First-principles data

| compound | system | method | remark | result |
|---|---|---|---|---|
| bilayer of GaSe-type GaInSe2 (Se-Ga-In-Se from the bottom) on ZrSe2 midway between AbC AbbA and AbC BccB stacking | site order bottom to top, uppercase = anion, coherently strained layers | HSE06-D3(BJ) on r2SCAN+rVV10 geometries | not checked against measurements; sensitive to the layer spacing, which this method didn't relax | energy relative to AbC AbbA stacking 38.74 meV per unit cell |
| bilayer of GaSe-type GaInS2 (S-Ga-In-S from the bottom) on HfSe2 midway between AbC AbbA and AbC BccB stacking | site order bottom to top, uppercase = anion, coherently strained layers | rev-vdW-DF2 | not checked against measurements; sensitive to the choice of valence shells | energy relative to AbC AbbA stacking 26.18 meV per unit cell; interlayer spacing between the facing atomic planes 3.198 Å |